First-principles data

- AtI [Cmcm]: HSE06 calculated band gap 1.75 eV
- Ga2VBr8 [C2/m, #12]: HSE06 calculated band gap 3.16 eV
- La8CoIrAu2 [P2/m, #10]: r2SCAN calculated band gap 0.00 eV
- CoF2 [Pbcn]: r2SCAN+U calculated band gap 3.80 eV
- NaZnF4 [P2_1/c, #14]: HSE06 calculated band gap 1.94 eV
- Ba2MgS3 [Pnma]: HSE06 calculated band gap 3.23 eV
- GeSb4S7 [P2_1/m, #11]: HSE06 calculated band gap 1.63 eV
- RbAlP2S7 [C2]: HSE06 calculated band gap 3.68 eV
- Ca3Al2Ge3 [Cmcm, #63]: r2SCAN calculated band gap 0.00 eV
- K2Au(IO3)5 [Cmc2_1, #36]: HSE06 calculated band gap 3.34 eV
- FeGa2SnO6 [P1, #1]: r2SCAN+U calculated band gap 0.67 eV
- SrCu2BSe4 [I-42m, #121]: r2SCAN calculated band gap 0.00 eV
- Sb3O2S3 [I4/mmm, #139]: HSE06 calculated band gap 0.42 eV
- MgTiRhGa [F-43m, #216]: HSE06 calculated band gap 1.13 eV
- CaMn2As2 [P-3m1, #164]: GW (G₀W₀@r2SCAN) calculated band gap 0.92 eV
- Mg3PtAl3Si2 [P-62m, #189]: r2SCAN calculated band gap 0.00 eV